Simulation summary

## gaseous SnCl3(acac)⁺, doublet, cation of: (acetylacetonato)trichlorotin
ωB97X-D3(BJ) results
zero point energy (ZPE): 3.135 eV

## gaseous WI3, name: tungsten triiodide
binary-encounter-Bethe (BEB) theory on Hartree-Fock orbitals with an ωB97M-V threshold results
remark: not checked against measurements; Hartree-Fock's electronic state may differ from DFT's
maximum total electron-impact ionization cross section: 20.0 Å²
electron energy at which the ionization cross section peaks: 56 eV

## amorphous SiO2 surface with an OH density of 4.1 nm⁻², reaction C6H15OSi* + H* → C6H16OSi at a full inhibitor layer of butyl(dimethylamino)dimethylsilane (bound by SiMe2(nBu)(NMe2) + H* → SiC6H15* + C2H7N; 2.1 per nm²), 1.45 nm² periodic slab model
transition-state theory on ωB97M-V//r2SCAN+rVV10 results
remark: r2SCAN+rVV10 missed its lab check on layers' densities and losses; a higher saddle may lie on the way; an unconfirmed saddle; one patch of a glass that a learned potential made; the saddle covers only part of the step; the slab has a lower form; with estimated vibrations
Arrhenius activation energy in the forward direction at 250 °C: 2.08 eV
decadic logarithm of the rate constant for the forward step in s⁻¹ at 250 °C: -6.6
log10 of the reverse rate constant in s⁻¹ at 250 °C: 11.1

## full-Heusler AlScAu2
r2SCAN meta-GGA results
remark: not checked against measurements; the lattice has imaginary phonons at 295 K in one or more functionals
squared intraband plasma frequency in energy units, ħ²ω_p²: 39.2 eV²

## Lu-doped wurtzite Al0.67Sc0.33N with Lu on 8.33% of cation sites, 0 GPa, Al28Sc16Lu4N48 quasirandom supercell, single configuration
r2SCAN meta-GGA results
longitudinal wave velocity along the c axis at constant electric displacement: 7.75 km s⁻¹

## orthorhombic HfO2(100)/amorphous Al2O3 stack, model's 2 O atoms bonded to two Al in the amorphous Al2O3 in a stack
PBEsol on HSE06 geometries results
remark: atoms' shifts narrowly missed their lab check; one small model of the interface; the band offset between the layers probably has the wrong sign
mean initial-state O 1s binding-energy shift (relative to the mean line inside the orthorhombic HfO2): -1.29 eV
lowest initial-state O 1s binding-energy shift (relative to the mean line inside the orthorhombic HfO2): -1.38 eV
highest initial-state O 1s binding-energy shift (relative to the mean line inside the orthorhombic HfO2): -1.21 eV

## reaction 1/2 [RhCl(PF3)2]2(g) + 2 AlI3(g) → RhAl(s) + AlClI2(g) + 2 PF3(g) + 2 I2(g)
RPBE//rev-vdW-DF2 results
remark: this method missed its lab check, putting depositions too far uphill
electronic reaction energy ΔEr: 1.54 eV
Gibbs reaction energy at 200 °C, all gases at 1 bar each: -0.33 eV
Gibbs reaction energy at 300 °C, all gases at 1 bar each: -0.68 eV
Gibbs reaction energy at 400 °C, all gases at 1 bar each: -1.03 eV

## In in place of one Al atom 4.7 Å below the Al(111) surface
rev-vdW-DF2 results
remark: this method missed its lab check on pure metals
ΔE_sub (In from InH3(g) − 3/2 H2(g), Al to Al(s)): -1.41 eV

## attack of aqueous HF on Si(SiH3)F2–H (molecular model of Si) with Si–H bond rupture, 3 added explicit waters, c(etchant) = 1 mol/L, along the associative path
ωB97M-V/SMD//B3LYP-D4 results
remark: this method missed its lab check
gas-phase electronic term ΔE‡_gas of the Gibbs energy of activation at 25 °C: 9.1 kJ/mol
implicit solvation contribution to the free energy barrier at 25 °C: 0.9 kJ/mol
vibrational zero-point term in the activation Gibbs energy at T = 25 °C: -4.8 kJ/mol
ΔH‡_thermal (25 °C, excl. ZPE): 2.6 kJ/mol
contribution of the entropy of activation to ΔG‡ at 25 °C (−TΔS‡): 43.5 kJ/mol

## amorphous In-Zn oxide (In:Zn = 1:1), O atom (bonded to 2 In and 2 Zn; 2.94 Å from the defect) at interstitial H (charge -1; as a hydroxyl; nearest metals Zn at 2.7 Å, In at 2.7 Å, In at 2.8 Å, Zn at 2.8 Å and In at 3.0 Å)
r2SCAN meta-GGA results
remark: not checked against measurements; a learned potential made the glass; it may ionize in a larger cell; metals trap two of the electrons, and in HSE06 such forms are almost never as stable as charge +1; includes a lasting rearrangement of the glass; without the cell's charged background, about 0.2 eV higher per unit of positive charge; with the core hole its sign may differ
O 1s XPS binding energy shift (initial-state approximation) referenced to the mean of all O sites in the defect-free film: 0.52 eV
defect-induced initial-state shift in the O 1s binding energy of the same atom: 0.30 eV

## the reaction Mo(PF3)6(g) + Si2Cl6(g) + 3 H2(g) → MoSi2(s) + 6 PF3(g) + 6 HCl(g)
optB88-vdW//rev-vdW-DF2 results
remark: this method missed its lab check, putting depositions too far uphill
electronic reaction energy ΔEr: 6.69 eV
Gibbs reaction energy at 200 °C, all gases at 1 bar each: 0.89 eV
Gibbs reaction energy at 300 °C, all gases at 1 bar each: -0.23 eV
Gibbs reaction energy at 400 °C, all gases at 1 bar each: -1.32 eV

## elementary step CH2N* + * → HCN* + H* on Ni(111)
rev-vdW-DF2 results
breaking C-H bond distance at the TS: 1.47 Å
modulus of the imaginary harmonic frequency of the transition structure on a rigid slab: 910 cm⁻¹
net adsorbate charge at the transition state from Bader analysis: -0.73 e
zero-point energy contribution to the forward activation barrier: -0.18 eV